DFT results

B3PW91 predicts that MgAl2PbO6 (P-3m1) has a calculated band gap of 0.35 eV.

r²SCAN+D3(BJ) predicts that HfSTe (P3m1) (remark: doubtful: the gap is so narrow that the bands may be crossed or inverted) has a calculated band gap of 0.08 eV.

TM predicts that CuAgB2S4 (I-4) has a calculated band gap of 1.84 eV.

PBEsol gives RuNi2Si2 (I4/mmm) a calculated band gap of 0.00 eV.